DFT results

At the DFT-r2SCAN level, AgAlTe2 (I-42d) shows a net magnetic moment μ of 0.00 μB/atom.

According to r²SCAN+U, Li5VSi2O8 (C2) (remark: the magnetic order is undecided) has a maximum on-site magnetic moment of 1.46 μB, a saturation magnetic polarisation Js of 0.14 T and an energy by which FM order is favored over the best competing order of 0.0 meV per magnetic atom.

According to DFT-r2SCAN, Ba3 Nb2 S7 (I4/mmm) has a λep⟨(ħω)²⟩ of 150 meV² and an ω_log (r2SCAN, with any SOC correction) of 17.1 meV.

According to DFT-r2SCAN, Cr2 O5 Si1 (I4_1/amd) has a maximum on-site magnetic moment of 2.37 μB, a saturation magnetic polarisation Js of 0.00 T and an energy by which FM order is favored over the best competing order of -95 meV per magnetic atom.